DFT results

compound, symmetry, system, method, remark, result
Pb2GeSn, R-3m, -, PET-OMAD-S (machine-learned potential), -, average volume per atom 34.8 Å³/atom
hexagonal LaNi3Cu2, P6/mmm, (0001) in-plane biaxial strain of -1.2%, r²SCAN, -, lattice strain Δd/d_0 of the (0001) planes 0.826 %
L12 TaRh3, Pm-3m, "uniaxially strained by -3.6% along [110], zero transverse strain", PBEsol, -, calculated energy gap 0.00 eV
tetragonal Ti2Ni3Al, P4/mmm, -, PET-OMat-S (machine-learned potential), -, average volume per atom 13.1 Å³/atom
rock-salt BaTe, Fm-3m, +3% biaxial strain in the (110) plane, HSE06@PBE, -, calculated min. direct gap 2.494 eV
orthorhombic TiRuAl, Cmcm, -, MACE-MPA-0 (machine-learned potential), without LO-TO splitting, highest phonon wavenumber at q = 0 (without LO–TO splitting) 346 cm-1
rhombohedral Hg3MgSe2Te2, R3m, -, HSE06, -, average volume per atom 31.7 Å³/atom
ScPtPdIn, Imm2, -, r²SCAN, -, D(E) averaged from about 0.4 eV below to about 0.4 eV above E_F 0.461 states/eV per atom
tetragonal YTi2InC, P4/mmm, in the unit cell of ScTi2InC, PBEsol, -, "D(E) averaged from about 0.2 eV below to about 0.2 eV above E_F 0.649 states/eV per atom; direction-averaged Drude plasma frequency 3.346 eV; basal-plane Drude plasma energy ħω_p 3.285 eV; intraband plasma frequency ω_p (E ∥ c) 3.464 eV; ρ_0λ averaged over transport directions 14.61 10⁻¹⁶ Ω m²; bulk resistivity × MFP, basal plane 14.40 10⁻¹⁶ Ω m²"
AgCuIn2, Amm2, -, r²SCAN, -, density 8.660 g/cc; mean nearest-neighbour distance 2.736 angstrom; cell length a 4.341 angstrom; b-axis length 3.410 angstrom; cell length c 10.39 angstrom; mean bond length between the Cu site and its 9 nearest neighbours 2.840 angstrom
SrZn2O3, Immm, -, PBEsol, -, Debye temperature derived from elastic moduli 446.4 K; hole eff. mass (directional harmonic avg.) 1.006 mₑ
trigonal Hf2NbSe2Te4, P3m1, "uniaxially strained by +1.5% along [11-20], zero transverse strain", HSE06+D3(BJ), -, calculated energy gap 0.00 eV
orthorhombic NiPSe, Pmn2_1, -, MACE-MPA-0 (machine-learned potential), -, Hill shear modulus 55.13 GPa; Young's modulus (Voigt–Reuss–Hill average) 140.7 GPa; polycrystalline Poisson's ratio ν (Hill average) 0.276; isotropic aggregate V_P 5.505 km/s; aggregate shear-wave velocity V_S 3.061 km/s; Debye temperature derived from elastic moduli 403.9 K
platinum (Pt), -, "+2.25% biaxial strain in (111), no Poisson relaxation", r²SCAN, -, mean nearest-neighbour distance 2.807 angstrom; minimum distance from Pt to its nearest neighbors 2.807 angstrom; d_max from Pt to its first coordination shell 2.849 angstrom
rhombohedral Sn2AsPS6, R3, -, HSE06, -, calculated energy gap 1.88 eV
trigonal VTa3CN3, P3m1, -, HSE06, -, formation enthalpy -1.01 eV per atom
RbKAuAs, P21/m, -, MACE-MPA-0 (machine-learned potential), -, average volume per atom 32.4 Å³/atom
orthorhombic barium diazide (BaN6), Fddd, in the unit cell of CaN6, PBEsol, -, "wavenumber of the lowest-lying optical phonon at the Brillouin zone centre (negative if imaginary) -129.9 cm-1; orientationally averaged electronic relative permittivity ε_r,∞ 3.822; static refractive index n(0) averaged over directions 1.955"
rhombohedral ordered Sr2Ge0.5Sn0.5, R-3m, -, PBEsol, without LO-TO splitting, highest phonon wavenumber at q = 0 (without LO–TO splitting) 124 cm-1
hexagonal La2GaZn2Ge, P-6m2, -, HSE06, -, calculated energy gap 0.00 eV
tetragonal Sc2ZrZn, P4/mmm, -, PBEsol, -, formation enthalpy -0.20 eV per atom
Sr2MnCdO2Se2, Cm, -, HSEsol, -, hole eff. mass (directional harmonic avg.) 0.786 mₑ; largest on-site spin moment 3.985 μ_B
trigonal Cs3FCl2, P-3m1, -, TASK, -, calculated energy gap 8.01 eV
cubic Cu3ZnO4, P-43m, -, PBEsol, -, D(E) averaged from about 0.4 eV below to about 0.4 eV above E_F 0.935 states/eV per atom; Hill shear modulus 22.80 GPa; Young's modulus (Voigt–Reuss–Hill average) 65.15 GPa; elastic stiffness constant C11 165.0 GPa; elastic stiffness constant C12 146.9 GPa; elastic stiffness constant C44 41.55 GPa
cubic Ca3GaO, Pm-3m, -, TPSS, -, D(E) averaged from about 0.2 eV below to about 0.2 eV above E_F 0.707 states/eV per atom
monoclinic NiAl7, C2/m, -, AM05, -, calculated energy gap 0.00 eV
Rb2BaPtO4, I-4m2, on the lattice of K2BaPtO4, PBEsol, -, D(E) averaged from about 0.2 eV below to about 0.2 eV above E_F 1.246 states/eV per atom
tetragonal RuCu4Al5, P4/mmm, -, r2SCAN+rVV10, -, D(E) averaged from about 0.2 eV below to about 0.2 eV above E_F 0.185 states/eV per atom
cubic ordered Hf0.25Ti0.75N, Pm-3m, -, SOGGA, -, formation enthalpy -1.93 eV per atom
Ta2NbSi2C5, P3m1, -, r2SCAN+SOC, -, D(E) averaged from about 0.2 eV below to about 0.2 eV above E_F 0.382 states/eV per atom
antiperovskite Ca3SnO, Pm-3m, +0.75% biaxial strain in the (111) plane, rev-vdW-DF2, -, strain energy 1.100 meV/atom; mean in-plane stress σ_∥ (positive = tensile) 1.030 GPa
cubic MgScIrRh, F-43m, -, mBEEF, -, formation enthalpy -0.80 eV per atom